We ran r²SCAN on Ba3Al10TiO20 (C2/m) (T = 300 K) and found that its cubic forces at classical thermal displacements percent of harmonic is 14, its four phonon percent of heat carrying phonons scattering is 7 and its tunnelling percent of conductivity is 15. We ran r²SCAN on NaBeAs (P6_3/mmc) (T = 300 K) and found that its cubic forces at classical thermal displacements percent of harmonic is 17, its four phonon percent of heat carrying phonons scattering is 32 and its tunnelling percent of conductivity is 1. We ran r2SCAN+U on CuNiGaF6 (P-31c) (at 300 K) and found that its cubic forces at classical thermal displacements percent of harmonic is 21, its four phonon percent of heat carrying phonons scattering is 22 and its tunnelling percent of conductivity is 22. When Zn2Sn2SbAs3 (C2) (at 600 K) is calculated with r2SCAN+rVV10, the cubic forces at classical thermal displacements percent of harmonic is 26, the four phonon percent of heat carrying phonons scattering is 19 and the tunnelling percent of conductivity is 3. When Ba2MgP2 (Ibam) (at 300 K) is calculated with r2SCAN+rVV10, the cubic forces at classical thermal displacements percent of harmonic is 19, the four phonon percent of heat carrying phonons scattering is 7 and the tunnelling percent of conductivity is 7. When SrFeP2O7 (P2_1/c) (T = 300 K) is calculated with r2SCAN+U, the cubic forces at classical thermal displacements percent of harmonic is 13, the four phonon percent of heat carrying phonons scattering is 8 and the tunnelling percent of conductivity is 17. We ran r2SCAN+U on Ag2FeInO4 (P-3m1) (T = 600 K) and found that its cubic forces at classical thermal displacements percent of harmonic is 25, its four phonon percent of heat carrying phonons scattering is 23 and its tunnelling percent of conductivity is 5. We ran r²SCAN on Ca3Cu2Zn2P4 (P-3m1) (T = 300 K) and found that its cubic forces at classical thermal displacements percent of harmonic is 21, its four phonon percent of heat carrying phonons scattering is 6 and its tunnelling percent of conductivity is 3. When Ba3InRhO6 (R-3c) (T = 300 K) is calculated with r²SCAN, the cubic forces at classical thermal displacements percent of harmonic is 16, the four phonon percent of heat carrying phonons scattering is 4 and the tunnelling percent of conductivity is 6. When orthorhombic calcium tin oxide (T = 600 K) is calculated with r²SCAN, the cubic forces at classical thermal displacements percent of harmonic is 21, the four phonon percent of heat carrying phonons scattering is 20 and the tunnelling percent of conductivity is 21. When Ag2NiRhF8 (P2/m) (at 300 K) is calculated with r2SCAN+U, the cubic forces at classical thermal displacements percent of harmonic is 21, the four phonon percent of heat carrying phonons scattering is 22 and the tunnelling percent of conductivity is 26. When CrSiF6 (P-1) (T = 600 K) is calculated with r2SCAN+U, the cubic forces at classical thermal displacements percent of harmonic is 21, the four phonon percent of heat carrying phonons scattering is 36 and the tunnelling percent of conductivity is 23.